DFT results

formula  system  functional  remark  solution energy (taking up bixbyite Lu2O3 and giving off monoclinic HfO2) [eV per Lu]
unsupported 6-cation-layer HfO₂ (101) slab cleaved from the tetragonal P42/nmc phase  indexed with a = 3.6 Å, b = 3.6 Å, c = 5.2 Å, no adsorbates, Lu-doped in the second cation layer, 2 Lu on Hf sites and 1 O vacancy per 45 Å² cell  one-shot HSE06 on r2SCAN+rVV10 orbitals and geometries  not checked against measurements; the doped film is only metastable  -0.656